Simulation summary

| Crystal | Case | Method | Remark | Result |
|---|---|---|---|---|
| substitutional gallium (Ga_Si) near the interface in an amorphous SiO2-on-InGaZnO4 stack, both layers amorphous | site in the amorphous SiO2 film, 5.7 Å off interface 1, CN = 4 (O) | HISS | one site in one model; the same calculation in HSE06 missed its lab check | 0/-1 CTL referenced to the VBM of amorphous InGaZnO4 1.11 eV |
| Cu interstitial near the amorphous Al2O3/amorphous InGaZnO4 interface | 1.2 Å from interface 1 in a-InGaZnO4, bonded to 4 O for q = +3 and to 3 O for q = +1 | TASK | one site in one model; one charge is only metastable; the glass itself may hold the carrier; not converged with the cell's size | +3/+2 CTL referenced to the VBM of amorphous InGaZnO4 -0.64 eV |